DFT results

| Crystal | Symmetry | System | Theory | Remark | Result |
|---|---|---|---|---|---|
| CaZn2In(100) | Pmma, #51 | terminated by half a layer of Zn, with CaZnIn beneath | r²SCAN | - | perpendicular relaxation of the outermost zinc atoms away from the slab's central plane -0.22 Å |
| BaMo4O8(PO4)2 | I-42m, #121 | point defect Ta_Mo, at the defect's most favorable μ limit | r2SCAN with HSE06 band edges | - | formation energy E_f of the defect with charge +1 for a Fermi level at the top of the valence band 0.33 eV; formation energy E_f of the defect with charge 0 for a Fermi level at the top of the valence band 1.28 eV; formation energy E_f of the defect with charge -1 for a Fermi level at the top of the valence band 3.89 eV |
| Mg4Se3S | Pmn21 | N on S's site | HSE | - | acceptor ionization energy (0/−) 0.74 eV; Ec − ε(0/−) 3.12 eV |
| SrMg5P4(0001) | P-3m1, #164 | terminated by half a layer of Mg, with P beneath, from the bulk band edges | HSE | - | ionization potential (IP) 4.17 eV |
| Nb2O3F3(10-11) | R-3m, #166 | terminated by half a layer of OF2, with Nb beneath | r²SCAN | - | surface energy 1.02 J m-2 |
| Sr2Pt(OH)8(010) | P2_1/c, #14 | H-terminated, with O beneath | r²SCAN | - | surface energy 0.42 J m-2 |
| Ba2AsSe3Br | Pnma | K on Ba's site, site 4c at 0.13 0.25 0.14, in the growth that favours it most | r2SCAN+rVV10 with HSE06 band edges | further charges may be stable | defect formation energy E^f for a mid-gap Fermi level -0.23 eV |
| FeNb4S8 | P63/mmc | (0001) surface, ending in half a plane of Fe over 4 S | r²SCAN | - | surface energy 0.49 J m-2 |
| tetragonal GeO2 | - | Al_Ge-Ga_Ge pair | r²SCAN | - | minimum computed energy of the pair at 4.41 Å relative to the pair at its shortest separation (total charge -2) -0.14 eV |
| BiScS3(10-2) | P2_1/m, #11 | S-terminated, with ScS beneath | r2SCAN+rVV10 | - | calculated E_gap at the surface 1.34 eV |
| wurtzite AlN | P63mc | Ti on Al's site next to Zn on Al's site | HSE | - | ε(+/0) − Ev 0.40 eV; donor ionization energy (+/0) 5.20 eV; acceptor ionization energy (0/−) 4.11 eV; Ec − ε(0/−) 1.49 eV |
| D022 HfGa3 | - | point defect V_Hf^0, Hf-rich limit | r²SCAN | - | defect formation energy without geometry optimisation 2.99 eV |
| Ba2VN3(021) | Cmce, #64 | Ba-terminated, with N, Ba, N, V, N and BaN2 beneath, from the bulk band edges | HSE | - | EA 0.12 eV |
| CoCrF5(010) | Immm, #71 | F-terminated, with CoCrF3 beneath, from the bulk band edges | HSE | - | EA 3.16 eV |
| Ag3TaS4 | P-43m, #215 | point defect V_Ag, at the defect's most favorable μ limit | r2SCAN+rVV10 with HSE06 band edges | - | defect formation energy E^f for a mid-gap Fermi level 0.15 eV |
| Te3SeO8(100) | P-1, #2 | O-terminated, with O and Te beneath, from the bulk band edges | r2SCAN+rVV10 | - | ionization potential (IP) 6.57 eV |